r²SCAN predicts that VCrB₂ (vanadium chromium boride) (Amm2) (+2.25% biaxial strain in the (001) plane, other dimensions held) has a mean NN distance of 2.016 Å, a shortest bond length from Cr to its first coordination sphere of 2.229 Å and a longest Cr–neighbour distance in the first coordination sphere of 2.299 Å.